compound	space group	case	theory	remark	energy of substitution [eV]
Ag1 Rh2 Y5	Fmmm	Mg incorporated on the Ag sublattice, 1-in-4 replacement	r²SCAN+SOC	doubtful: it includes the strain energy of another functional's geometry	0.73